| Compound | Space group | Case | Method | Remark | Result |
|---|---|---|---|---|---|
| Pb-alloyed Ru(0001), with a top-layer Pb fraction of 0.25 | - | - | RPBE | the added element's arrangement is assumed | electron work function 4.00 eV |
| InGaZnO4 | P2/m | Li on Zn's site, with its cations ordered, net spin 1 μB at charge 0 and 0 μB at charge -1 | DFT (r2SCAN) | depends on the cell's size; such values missed their lab check | 1D effective phonon energy ħΩ, charge 0, 0/-1 CCD 24 meV; E_rel (q = -1, from the q = 0 geometry) 0.31 eV; mean number of phonons emitted (Huang–Rhys factor) on relaxing in charge state -1 from the charge 0 geometry 5.2; 1D effective phonon energy ħΩ, charge -1, 0/-1 CCD 32 meV; emission FWHM at 0 K for electron capture in charge state 0 0.34 eV |
| 4H-SiC | P63mc | B on C's site next to B on Si's site, 4H polytype, charge -1, spin 1/2, on the hexagonal site of Si and the quasi-cubic site of C, about Cs symmetry, nucleus: B with 3 Si at 1.93 to 1.94 Å and 1 B at 2.05 Å, part of the defect and with the most spin | r²SCAN on HSE06 geometries | in a test radical the isotropic part was over 25% off the all-electron value | isotropic component of the boron-11 hyperfine interaction 72.5 MHz; axial part b of the boron-11 hyperfine tensor (where A∥ = a + 2b) 25.5 MHz |
| densified a-SiO2 | - | one H2 molecule, diffusion bottleneck of a single cell, in an Si6O6 ring, centered 1.82 Å from the closest atom of the guest-free glass, closest contact d(H–O) = 2.25 Å | r²SCAN+rVV10 | the glass is a bond-switching model | length of the jump through the saddle point 4.3 Å; maximum net host-atom displacement Δr_max for the jump 0.4 Å; ETS − E(shallower site) for that single hop at coarser settings 0.30 eV; activation energy for that single hop out of the deeper well (coarser computational settings) 0.39 eV |
| amorphous In2O3 | - | reaction In-O + H2O → In-OH + H-O of one molecule with one In-O bond, at one 2.07 Å bond picked for a low transition state and for a low product, with the attacked In bonded to 5 O, and the leaving O to 3 In at angles of 90° and 143° to the bond, before the molecule comes | r²SCAN+rVV10 | a learned potential made the glass | Bader charge on the attacked In atom 1.91 e; Bader charge on the leaving O atom -1.28 e |
| NH3 adsorbed on β-Si3N4(0001) with 6.0 F and 6.0 NH per nm² | - | coverage 0.67 per nm², intact | r²SCAN+rVV10 | - | minimum nonbonded N(ads)···H(surf) distance 2.48 Å; maximum adsorption-induced N–H bond length change 0.001 Å |
| initially bare Cu(111), after adsorbing 13.7 S per nm² | - | 0.66 nm² cell | r²SCAN+rVV10 | a rebuilt layer, which a real surface needn't reach | ⟨q_Bader⟩ before modification, surface Cu sites taking up 1 added S 0.02 e; Q_Bader (mean, after modification) of surface Cu bonded to 1 added S 0.13 e; mean Cu–Cu back-bond length before modification, for back bonds that stay intact, surface Cu bonded to 1 of the added S 2.515 Å; post-modification average Cu–Cu back-bond distance (unbroken bonds) at surface Cu sites with 1 added S 2.532 Å |
| an adatom of Ti on free-standing monolayer antimonene (buckled honeycomb) | - | - | dielectric-dependent range-separated hybrid r²SCAN | - | stable charge state at midgap Fermi level 0.00 e; most positive thermodynamically stable charge 1 e; lowest stable charge state -1 e |
| Sn at the Σ7 (321)[-111] symmetric tilt grain boundary in bcc Mo | - | one solute atom per 0.93 nm² | DFT-PBEsol | only its sign in r2SCAN was checked against measurements | Rice-Wang change in work of separation per solute atom, solute left in its as-cleaved position (negative if embrittling) -1.21 eV |
| diamond cubic Si | - | Au_Si-In_Si, net spin moment: 2 μB for charge 0, 1 μB for charge -1 | HISS | the spin is unsure; such values missed their lab check | E_rel (q = 0, from the q = -1 geometry) 0.16 eV; mean number of phonons emitted (Huang–Rhys factor) on relaxing in charge state 0 from the charge -1 geometry 10; 1D effective phonon energy ħΩ, charge 0, 0/-1 CCD 15 meV; E_rel (q = -1, from the q = 0 geometry) 0.16 eV; mean number of phonons emitted (Huang–Rhys factor) on relaxing in charge state -1 from the charge 0 geometry 10; 1D effective phonon energy ħΩ, charge -1, 0/-1 CCD 15 meV |
| bare TiN (100) substrate | - | N atom (bonded to 2 H and N, and to Ti of the surface; one of 2 alike) of intact adsorbed N2H4, surface concentration Γ = 0.86 nm⁻² | PBEsol ΔSCF on r²SCAN+rVV10 geometries | its lab check passed, but had no case like this | N 1s core-level binding energy (CLBE, Fermi-level reference, aligned to one measured peak) 401.51 eV; binding energy offset of the nitrogen 1s photoemission peak from the substrate's own peak 4.07 eV |
| vitreous MgSiO3 | - | reaction Si-O + H2O → Si-OH + H-O of one molecule with one Si-O bond, in the pre-reactive complex for attack at Si in 4-fold O coordination, at a typical 1.62 Å bond to a leaving O that links 2 Si at an angle of 122° | r²SCAN+rVV10 | a learned potential made the glass; other bonds change too | Bader charge on the attacked Si atom 3.22 e; Bader charge on the leaving O atom -1.64 e; atoms-in-molecules (AIM) net charge of the molecule's oxygen -1.32 e; q_Bader(transferred H) 0.65 e |
| diamond(111), with one H on each top C atom | - | reaction C-H* + MoO2Cl2 → C-MoO2Cl* + HCl (ligand exchange on a hydrogen-ended surface), 0.88 nm² slab cell | r²SCAN+rVV10 | - | d(H–Cl) at the TS (bond formed) 1.37 Å; d(Mo–C) at the TS (bond formed) 3.19 Å; d(C–H) at the TS (bond cleaved) 2.63 Å; d(Mo–Cl) at the TS (bond cleaved) 2.82 Å; lower bound on the magnitude of the imaginary frequency at the transition state 104 cm^-1 |
| PtSe2 monolayer supported on a polar α-In2Se3-like Ga2Se3 monolayer | - | 1×1/1×1 interface, polar sheet strained to commensurability, its P toward PtSe2, contact on its CN = 4 side | rev-vdW-DF2 | not checked against measurements | VB edge position relative to E_vac on the upper side -5.075 eV; CBM energy referenced to the top-surface vacuum level -4.524 eV |
| substrate-free HfO2 film 6 cation layers thick, cut parallel to the (110) plane of the tetragonal P42/nmc crystal | - | planes indexed in a 3.6 × 3.6 × 5.2 Å lattice, strained by -3% along both in-plane axes, bare surfaces | HSE06 on r²SCAN+rVV10 geometries | not checked against measurements; it may have no barrier to the lower form; only metastable; the k-mesh can miss a band edge | E_vac − E_VBM averaged over both surfaces 8.68 eV; electron affinity averaged over both surfaces 3.28 eV; computed band-gap energy (counting any surface states) 5.40 eV |
| bare Ir(111) surface | - | surface Ir atom (bonded to 9 Ir, and to Cl of the adsorbate; level with the adsorbate-free surface's top heavy atom; one of 5 alike) beside reacted GeCl4 (split into Cl3Ge (on Ir) and Cl (on Ir)), surface concentration Γ = 0.98 nm⁻² | RPBE ΔSCF on r²SCAN+rVV10 geometries | its lab check passed, but had no case like this; other products may be lower | Ir 4f7/2 core-level binding energy (CLBE, Fermi-level reference, aligned to one measured peak) 60.49 eV; binding energy offset of the iridium 4f7/2 photoemission peak from the substrate's own peak -0.32 eV |
| TiC | Fm-3m | Au on C's site, rich limits set by the pure elements or spontaneous vacancies, ignoring other compounds | RPBE on r²SCAN geometries | not checked against measurements | solution energy of Au under Ti-rich conditions, relative to bulk Au 4.11 eV; solution energy of Au under C-rich conditions, relative to bulk Au 4.61 eV |
| interstitial N inside the layer in free-standing monolayer 1T-SnSe2 | - | - | hybrid DFT (HSE06) | the defect holds the carrier little better than the perfect sheet does; the same atoms are lower as another defect; such values missed their lab check | transition level ε(2+/1+) measured from the VBM -0.18 eV; transition level ε(2+/1+) measured down from the CBM 1.71 eV; Fermi-level position of the +2/+1 charge-state transition, with the vacuum level as zero -6.76 eV |
| aqueous [TaOCl(OH)3(H2O)]⁻ ion | - | distorted octahedral, S = 0 | B3LYP-D4/C-PCM with no outer waters | - | max. harmonic vib. freq. 3822 cm^-1 |
| oxygen vacancy in amorphous mixed In–Zn oxide, metal ratio In:Zn = 1:5 | - | averaged across sites | r²SCAN + transition-state theory | a learned potential made the glass; not checked against measurements | log10 rate constant (s⁻¹) at 100 °C for the lowest-barrier vacancy migration step, q = +2 4.5; log10 rate constant (s⁻¹) at 250 °C for the lowest-barrier vacancy migration step, q = +2 6.9; log10 rate constant (s⁻¹) at 400 °C for the lowest-barrier vacancy migration step, q = +2 8.3 |
| alpha-Al2O3 | R-3c | interstitial As, charge +3, no free-carrier scattering, 1e20 defects/cm³, averaged over directions | HSE06 (partly with r²SCAN force constants) + T-matrix and Boltzmann transport | the same calculation in r2SCAN missed its lab check on dopants that give free carriers; the defect's scattering is probably a little low | κL (300 K, massless defect, IFC perturbation only) 26.9 W/(m·K) |
| gas-phase ion-pair formation e⁻ + Zr(NMe2)2 → Zr(NMe2)⁺ (rearranged) + NMe2⁻ + e⁻ | - | - | r²SCAN-D4//ωB97X-D3(BJ) | not checked against measurements; a ground state's spin is unsure | reaction threshold energy from thermochemistry at 0 K 8.92 eV |
| amorphous Ga2O3 | - | Ga atom (neighbours O at 1.81, 1.84, 1.86 and 1.95 Å; H at 1.94 Å; nearest metal Ga at 3.18 Å; 1.94 Å from the defect) at interstitial H (charge 0; as H on metal; nearest metals Ga at 1.8 Å, Ga at 1.9 Å, Ga at 2.4 Å, Ga at 2.9 Å and Ga at 3.0 Å) | DFT (r2SCAN) | a learned potential made the glass; the structure isn't a minimum in HSE06; this form is never the stable one in HSE06 | s-orbital spin population in the atom's PAW sphere -0.002 electrons; np↑ − np↓ within the atomic PAW sphere -0.002 electrons; local d spin magnetization in the PAW sphere 0.006 electrons |
| gaseous benzotriazole | - | - | binary-encounter-Bethe (BEB) theory on Hartree-Fock orbitals with an ωB97M-V threshold | - | peak total electron-impact ionisation cross-section 16.2 Å² |